| crystal | symmetry | system | method | remark | near-Fermi-level density of states (DOS, window half-width ≈ 0.2 eV) [states/eV per atom] |
|---|---|---|---|---|---|
| (10-10) ScSe₂Y surface | P-3m1, no. 164 | 9.9 Å thick layer | DFT-PBEsol | doubtful | 0.685 |
| Zr2TiAu | P4/mmm | (110) surface, 8.8 Å film | r2SCAN+SOC | - | 1.072 |